DFT results

r²SCAN+rVV10 predicts that CsHg2Cl2 (P4/mmm) has a net spin moment of 0.0 μB/atom.

HSE06 predicts that Al4H6C3(BP4O16)(PO4) (P21) has a net spin moment of 0.0 μB/atom.